DFT results

α-AlF3(01-12) at its sixfold site, reaction Al(CH3COO)2* + F* → Al vacancy + AlF(CH3COO)2(g) at a top Al atom (originally bonded to 6 F), 1.92 nm² cell
functional: RPBE//r2SCAN+rVV10
remark: not checked against measurements; a state may be metastable
ΔE_des of the etch product: 3.36 eV